Simulation summary

MgZnAlO2(BO3) (Pmc21), (100) surface; r2SCAN meta-GGA; VBM depth below vacuum: 6.26 eV
K2 P7 Pd9 Zr3 (No. 174); r2SCAN meta-GGA; mass per unit volume: 7.26 g/cm^3; ΔE vs. competing phases: 12 meV/atom; atomization energy per atom: 4.61 eV atom⁻¹; density of states at the Fermi level: 0.43 per eV per atom
Zr26N27 (Fm-3m), dilute O solute; r2SCAN meta-GGA; E_sol(O_N): -2.93 eV; E_sol(O_N) at the solubility limit: 1.28 eV; change in supercell volume on replacing one nitrogen atom with oxygen: -0.2 Å3
Hf5 N4 Te4 (No. 10); DFT (PBEsol); V/N: 19.0 Å3/atom
Ba9 La2 S12 (No. 12); r²SCAN+rVV10; V/N: 32.4 Å3/atom
(001) Ni2 Ta1 Te2 surface (No. 62), treated as non-magnetic; r2SCAN meta-GGA; surface energy σ: 0.04 J/m²
Al4 Ni5 Si4 (No. 215); r2SCAN meta-GGA; bulk elastic modulus: 167 GPa
Cl1 I2 Sc1 (No. 12); r²SCAN+rVV10; V/N: 35.5 Å3/atom
(010) Pt1 Se2 Sn2 surface (No. 29); r²SCAN+rVV10; VBM depth below vacuum: 4.78 eV
La3 N9 Ti2 Zr4 (No. 12); DFT (PBEsol); shear modulus G: 139 GPa; Young's modulus: 342 GPa
Ag1 O13 Ta3 V2 (No. 167); r2SCAN meta-GGA; formation energy from the elements: -2.61 eV atom⁻¹
Al1 Cs1 Te2 (No. 12); r²SCAN+rVV10; V/N: 39.6 Å3/atom
(11-22) low-temperature phase manganese bismuth surface (No. 194); r²SCAN+rVV10; vacuum work function: 4.23 eV
(001) Cu1 Ir1 surface (No. 12); the study of adsorption in HSE06 (starting from r²SCAN's structures); Ead of H using HSE06: -0.32 eV; energy of adsorption of CO from the Heyd–Scuseria–Ernzerhof (HSE06) functional: -0.71 eV; difference in adsorption energy (H minus CO) at the HSE06 level: 0.40 eV
lanthanum titanium oxynitride (No. 24); r2SCAN meta-GGA; net spin moment: 0.00 Bohr magnetons per atom
Au4 Ge3 P5 (No. 1); r2SCAN meta-GGA; formation energy from the elements: -0.15 eV atom⁻¹